Simulation summary

1. Ba2Pd8As (Amm2): r2SCAN electrons per atom (filled shells, Ba 5p) 6.0, band centre from the Fermi level (filled shells, Ba 5p) -12.92 eV, electrons per atom (filled shells, Pd 4d) 9.4, band centre from the Fermi level (filled shells, Pd 4d) -2.47 eV, electrons per atom (filled shells, As 4s) 1.6, band centre from the Fermi level (filled shells, As 4s) -11.84 eV
2. Pb3AsO4Br3 (R3m, No. 160): r2SCAN+rVV10 electrons per atom (filled shells, Pb 6s) 1.9, band centre from the valence band top (filled shells, Pb 6s) -5.60 eV, electrons per atom (filled shells, Pb 6p) 1.0, band centre from the valence band top (filled shells, Pb 6p) -2.37 eV, electrons per atom (filled shells, As 4s) 0.5, band centre from the valence band top (filled shells, As 4s) -8.63 eV
3. BaCe2O4 (Pnma): r2SCAN+U electrons per atom (filled shells, O 2p) 4.9, band centre from the valence band top (filled shells, O 2p) -4.15 eV
4. CeLi2NaSb2 (P-3m1, No. 164): r2SCAN electrons per atom (filled shells, Ce 5d) 1.9, electrons per atom (filled shells, Ce 4f) 1.2, band centre from the valence band top (filled shells, Ce 4f) -0.12 eV, electrons per atom (filled shells, Sb 5s) 1.6, band centre from the valence band top (filled shells, Sb 5s) -8.62 eV, electrons per atom (filled shells, Sb 5p) 4.3
5. AlBa4Si3 (Pmm2, No. 25): r2SCAN electrons per atom (filled shells, Ba 5p) 6.0, band centre from the Fermi level (filled shells, Ba 5p) -14.07 eV, electrons per atom (filled shells, Al 3p) 2.7, band centre from the Fermi level (filled shells, Al 3p) -1.98 eV, electrons per atom (filled shells, Si 3p) 3.6, band centre from the Fermi level (filled shells, Si 3p) -2.05 eV
6. Mg4P6N12Se (I-43m, No. 217): r2SCAN electrons per atom (filled shells, P 3p) 1.4, band centre from the valence band top (filled shells, P 3p) -6.48 eV, electrons per atom (filled shells, N 2p) 4.6, band centre from the valence band top (filled shells, N 2p) -3.08 eV, electrons per atom (filled shells, Se 4p) 5.4, band centre from the valence band top (filled shells, Se 4p) -0.67 eV
7. FeZnCuLaO6 (Pc, No. 7): r2SCAN+U electrons per atom (filled shells, La 5d) 1.2, band centre from the valence band top (filled shells, La 5d) -3.10 eV, electrons per atom (filled shells, La 4f) 0.2, band centre from the valence band top (filled shells, La 4f) -2.05 eV, electrons per atom (filled shells, Cu 3d) 9.1, band centre from the valence band top (filled shells, Cu 3d) -3.91 eV
8. SnRbCsTeSe2 (C2/m, No. 12): r2SCAN+rVV10 electrons per atom (filled shells, Cs 5p) 6.0, band centre from the valence band top (filled shells, Cs 5p) -7.89 eV, electrons per atom (filled shells, Rb 4p) 6.0, band centre from the valence band top (filled shells, Rb 4p) -10.56 eV, electrons per atom (filled shells, Sn 5s) 1.3, band centre from the valence band top (filled shells, Sn 5s) -7.62 eV